## amorphous Ga-Zn oxide (Ga:Zn = 1:2), Zn atom (with a share of the trapped electrons; neighbours O at 1.93, 1.95 and 2.47 Å; nearest metal Zn at 2.51 Å; 1.41 Å from the defect) at an O vacancy (charge 0; the missing O was bonded to 1 Ga and 3 Zn; nearest metals Zn at 1.4 Å, Zn at 1.8 Å, Zn at 1.8 Å, Ga at 3.2 Å and Zn at 3.2 Å)
r2SCAN ΔSCF results
remark: not checked against measurements; a learned potential made the glass; includes a lasting rearrangement of the glass
XPS chemical shift ΔEb of the Zn 2p level relative to its mean in the defect-free film: -0.09 eV

## bare Cu(111) slab, F atom (bonded to S; F-S 1.57 Å; one of 2 alike) of intact adsorbed SF4, at a coverage of 1.14/nm²
PBEsol ΔSCF on r2SCAN+rVV10 geometries results
remark: its lab check passed, but had no case like this
F 1s core-level binding energy (CLBE, Fermi-level reference, aligned to one measured peak): 686.44 eV

## amorphous In-Ga-Zn oxide (In:Ga:Zn = 4:1:1), O atom (bonded to 2 In, 1 Ga and 1 Zn; 2.79 Å from the defect) at interstitial H (charge -1; as H on metal; nearest metals In at 1.8 Å, Zn at 2.0 Å, In at 2.6 Å, Ga at 3.0 Å and Ga at 3.2 Å)
LAK on r2SCAN geometries results
remark: such values missed their lab check; a learned potential made the glass; usually not the lowest form at this charge
NQCC C_Q for ¹⁷O: -1.64 MHz

## SrTiO₃ with an amorphous structure, reaction Sr-O + NH3 → Sr-NH2 + H-O of one molecule with one Sr-O bond, at one 2.79 Å bond picked as typical, with the attacked Sr bonded to 8 O, and the leaving O to 3 Ti and 2 Sr at angles of 75°, 83°, 88° and 161° to the bond
r2SCAN on r2SCAN+rVV10 geometries results
remark: not checked against measurements; a learned potential made the glass; other bonds change too; the search is unsure in glasses with a metal
ΔE(free molecule + empty glass → pre-reaction complex): 1.39 eV

## rutile TiO2 (P42/mnm), Ni on Ti's site, net spin 0 μB at charge 0 and 1 μB at charge -1
HISS results
remark: the same atoms are lower as another defect; the spin is unsure; a lower electronic state was found; depends on the cell's size; such values missed their lab check
energy released on relaxing charge state 0 from the equilibrium geometry of charge state -1 to its own: 1.13 eV
dimensionless Huang–Rhys coupling constant S for the defect relaxing in charge state 0 from its charge -1 geometry: 25
energy of the effective phonon mode at charge 0, 1D configuration coordinate for the 0/-1 transition: 39 meV
energy released on relaxing charge state -1 from the equilibrium geometry of charge state 0 to its own: 1.20 eV
dimensionless Huang–Rhys coupling constant S for the defect relaxing in charge state -1 from its charge 0 geometry: 26
energy of the effective phonon mode at charge -1, 1D configuration coordinate for the 0/-1 transition: 41 meV

## gas-phase ligand exchange between Ni(CH₂CHCH₂)₂ and SiH₃N(CH₃)₂ to give Ni(CH₂CHCH₂)(N(CH₃)₂) and SiH₃CH₂CHCH₂
PBE0-D3(BJ)//ωB97X-D3(BJ) results
remark: not checked against measurements
enthalpy change at 298 K from the separated reactants to the singlet activated complex of step 1 of 2: 115.8 kJ mol⁻¹

## dissociation of adsorbed Si₃H₈ into adsorbed SiH₃SiHSiH₃ and H on the Cl-covered, Si-terminated CoSi₂(111) surface (9.0 Cl nm⁻²), slab area 1.12 × 10⁻¹⁴ cm² per cell
harmonic transition-state theory on optB88-vdW//rev-vdW-DF2 results
remark: the same calculation in rev-vdW-DF2 missed its lab check on clean surfaces' barriers; the surface itself rearranges; the layer rearranges into a higher form than its reference, and a lower one may exist; may include a further rebuilding of the surface
decadic logarithm of the forward rate coefficient in s⁻¹ at 200 °C: -12.7
decadic logarithm of the forward rate coefficient in s⁻¹ at 300 °C: -8.6
decadic logarithm of the forward rate coefficient in s⁻¹ at 400 °C: -5.6
log10 of the reverse rate coefficient in s⁻¹ per surface site at 300 °C, for unit coverages of the reacting species: 5.7
log10 of the reactive sticking coefficient at 300 °C, neglecting site blocking by the layer: -20.6

## amorphous In-Zn oxide (In:Zn = 1:5), O atom (bonded to 5 Zn; to 4 Zn without the defect; 2.98 Å from the defect) at an O vacancy (charge +2; the missing O was bonded to 4 Zn; nearest metals Zn at 2.1 Å, Zn at 2.4 Å, Zn at 2.5 Å, Zn at 3.1 Å and Zn at 3.2 Å)
HSE06 on r2SCAN geometries results
remark: such values missed their lab check; a learned potential made the glass; includes a lasting rearrangement of the glass
NQCC C_Q for ¹⁷O: -1.30 MHz

## (2×1)-reconstructed Ge(100) surface with each dimer capped by one SH and one H and all SH on the same side of the row, band of the Mo-O stretch of O bonded to Mo (the lower in wavenumber of 2 such; one mode per cell) at the reacting site after the step S-H* + MoO2Cl2 → S-MoO2Cl* + HCl, computational cell 1.3 nm² in area
r2SCAN+rVV10 results
remark: not checked against measurements; the product may have lower forms
IR intensity per cell with the field normal to the surface: 22 km/mol

## non-crystalline In–Ga–Zn oxide with [In]:[Ga]:[Zn] = 1:1:2, H atom (neighbours Ga at 1.63 Å (which has 3 O), Zn at 1.92 Å (3 O); nearest O at 2.82 and 2.86 Å) at an O vacancy holding one H (charge +1; as H on metal; the missing O was bonded to 2 Ga and 1 Zn; nearest metals Ga at 1.8 Å, Zn at 2.2 Å, Ga at 2.9 Å, Zn at 3.1 Å and Zn at 3.2 Å)
r2SCAN results
remark: such values missed their lab check, which had only other elements; a learned potential made the glass; includes a lasting rearrangement of the glass
C_Q (e²qQ/h) of ²H: 0.072 MHz
quadrupole asymmetry parameter η: 0.12

## amorphous oxide of In and Ga in the atomic ratio 2:1, In atom (neighbours O at 2.09, 2.14, 2.14, 2.19, 2.30 and 2.49 Å; nearest metal Ga at 3.25 Å; 2.03 Å from the defect) at an O vacancy (charge +2; the missing O was bonded to 2 In and 1 Ga; nearest metals In at 2.0 Å, In at 2.1 Å, Ga at 2.4 Å, In at 2.9 Å and Ga at 3.4 Å)
HSE06 ΔSCF on r2SCAN geometries results
remark: not checked against measurements; a learned potential made the glass; includes a lasting rearrangement of the glass; without the cell's charged background, about 0.2 eV higher per unit of positive charge
XPS chemical shift ΔEb of the In 3d level relative to its mean in the defect-free film: 0.07 eV

## Si(001)-2x1 with a chemisorbed H layer, band of the wag of BH2 bonded to two Si (mixed with the antisymmetric Si-B stretch of BH2 bonded to two Si; one mode per cell) at the reacting site after the step BH3(g) + H* → BH2* + H2(g) (at a surface Si atom), computational cell 2.4 nm² in area
r2SCAN+rVV10 results
remark: other bonds also changed, which the equation doesn't show; the product may have lower forms
relative weight of the specified vibration in the band: 48 %

## fluorinated (1̄11)-oriented slab of monoclinic HfO₂ with 18.3 × 10¹⁴ fluorine atoms per cm², reaction Hf* + F* + CH3OH(g) → Hf(OCH3)* + HF(g) at a top Hf atom (originally bonded to 6 F; already out on the surface, 6.3 Å from its lattice site), reconstructed surface, 1.31 nm² cell
r2SCAN+rVV10 results
remark: not checked against measurements; includes a rearrangement of the surface; the surface has many rebuilt forms, and lower ones may exist; the surface is metastable, as it has a lower form
ΔE of ligand uptake: 0.01 eV

## amorphous In-Ga oxide (In:Ga = 1:5), Ga atom (bonded to 6 O; 2.58 Å from the defect) at interstitial H (charge -1; as a hydroxyl; nearest metals Ga at 2.3 Å, Ga at 2.6 Å, In at 2.7 Å, Ga at 2.8 Å and Ga at 3.1 Å)
LAK on r2SCAN geometries results
remark: such values missed their lab check; a learned potential made the glass; metals trap two of the electrons, and in HSE06 such forms are almost never as stable as charge +1
⁷¹Ga C_Q: -6.5 MHz

## the aqueous cleavage of the Zn-O bond of Zn(OH)(H2O)2-OZn(OH)(H2O)2 (a cluster model of an oxide of In, Ga, Zn or Sn, such as IGZO or ITO) by acid hydrolysis with H3O⁺, 3 further explicit waters, etchant at 1 mol/L, hydrolysis
ωB97M-V/C-PCM//B3LYP-D4 results
remark: this method missed its lab check; the change with temperature is unreliable; the metal has fewer neighbors than in many solids, so may react far more easily than its film; the metal may hold too few waters; ωB97M-V's barriers on metals are below measured ones; forms with a further bridge, which can be much lower, were left out
log10 k (Eyring, per bond, k in s⁻¹, 80 °C, 1 M etchant): 7.8
log10 k (Eyring, per bond, k in s⁻¹, 160 °C, 1 M etchant): 8.4

## elemental tantalum (Im3̄m, cubic), phosphorus in an interstitial position (Pᵢ), p(PH₃) = p(H₂) = 1 bar, assuming no compound formation
r2SCAN results
remark: not checked against measurements; beyond the dilute limit, so only a formal value
log₁₀ ceq (dissolved P atoms per host atom, T = 100 °C): -0.1
log₁₀ ceq (dissolved P atoms per host atom, T = 400 °C): 0.4
log₁₀ ceq (dissolved P atoms per host atom, T = 800 °C): 0.7

## zinc-blende gallium monoarsenide, vacancy–tin defect pair (VAs–SnGa), charge +1, spin 1/2, about Cs symmetry, nucleus: Ga with 4 As at 2.45 to 2.46 Å, 7.85 Å from the atom with the most spin
PBEsol on HSE06 geometries results
remark: this charge is never the stable one
net spin within the atom's Voronoi cell: 0.026 electrons

## a-Si₃N₄ with 4.3 F/nm² and 4.3 NH/nm², O atom (bonded to 2 Si of the surface) of adsorbed atomic O, at a coverage of 0.86/nm²
r2SCAN+rVV10 results
remark: one small patch, and a learned potential made the glass; the surface is metastable, as it has a lower form; a bond of the surface opens
shortest O(adsorbate)–Si(surface) bond length: 1.60 Å
d_max(O–Si) to the surface: 1.61 Å
z − z(top heavy atom of the adsorbate-free surface): -3.0 Å

## rhombohedral barium metatitanate (R3m, rhombohedral), platinum incorporated on the titanium sublattice (PtTi)
DD-RSH-CAM results
remark: spin-orbit coupling matters here, and is left out; less sure for a partly filled d or f shell; a charge may not be stable
trap level Et − Ev (2+/+): 1.07 eV
trap depth Ec − Et (2+/+): 4.12 eV
trap level Et − Ev (+/0): 1.26 eV
trap depth Ec − Et (+/0): 3.93 eV

## bare Co(0001), surface Co atom (bonded to 9 Co, and to C of the adsorbate; 0.2 Å above the adsorbate-free surface's top heavy atom) beside intact adsorbed MgCp2, coverage 1.19 per nm²
r2SCAN ΔSCF on r2SCAN+rVV10 geometries results
remark: its lab check passed, but had no case like this; partly dissociated, with a bond stretched by over 18%; at best metastable, as a reacted form is lower; about the mean of a spin-split line
Co 2p3/2 CLS relative to the substrate component: -0.11 eV
Co 2p3/2 CLS in the initial-state approximation, relative to the substrate peak: -0.14 eV
final-state term of ΔEB(Co 2p3/2) relative to the substrate peak: 0.03 eV

## a bilayer of ZrSSe (S-Zr-Se from the bottom) on SnS2 in AbC BaC stacking, sites lettered from the bottom, anions in capitals, strained to a common lattice
optB86b-vdW results
remark: not checked against measurements; sensitive to the choice of valence shells
total energy relative to the AbC AcB stacking: -15.19 meV per unit cell
distance from the top atomic plane of the lower layer to the bottom atomic plane of the upper layer: 2.937 Å

## the bcc Mo(110) / ThSi2-type LaSi2(100) junction, listed from the bottom up, matched at 26:3 surface cells, strained by up to 1.4%, each crystal's close-packed rows turned from the last one's by 7°
RPBE results
remark: the same calculation in r2SCAN missed its lab check; an idealized interface; a layer is distorted or partly rebuilt; a lower structure may exist
W_adh, LaSi₂ on Mo: 2.41 J m-2

## glassy Ga₂O₃, O atom (bonded to 3 Ga; 3.52 Å from the defect) at interstitial H (charge +1; as a hydroxyl; nearest metals Ga at 2.4 Å, Ga at 2.5 Å, Ga at 2.8 Å, Ga at 3.0 Å and Ga at 3.1 Å)
r2SCAN results
remark: such values missed their lab check; a learned potential made the glass; includes a lasting rearrangement of the glass
NQCC C_Q for ¹⁷O: 6.00 MHz
quadrupole asymmetry parameter η: 0.64

## aqueous cleavage of the Si-O bond of SiF3-OAl(OH)3⁻ (a cluster model of a silicate of Al) by water (helped by H3PO4), 3 additional explicit water molecules, 1 M etchant, associative mechanism
ωB97M-V/SMD//B3LYP-D4 results
remark: this method missed its lab check; includes the metal's uptake of water; the metal may hold too few waters; forms with a further bridge, which can be much lower, were left out
ΔE_elec of the adduct intermediate Int3 vs. separated reactants: -98.5 kJ mol⁻¹
relative electronic energy of the H-transfer transition state TS4 (separated reactants as zero): -96.5 kJ mol⁻¹
electronic energy of the fourth intermediate (an adduct) with respect to the isolated reactants: -102.1 kJ mol⁻¹
electronic energy ΔE of the product complex referenced to the free reactants: -74.3 kJ mol⁻¹